Simulation summary

| Crystal | Symmetry | System | Theory | Volume [Å³ per atom] |
|---|---|---|---|---|
| Ta₇Cu₆ | R-3m | biaxial ε∥ = +1%, (0001) plane | PBEsol | 14.9 |
| Rh2Cu7 | Fmmm | - | HISS | 12.3 |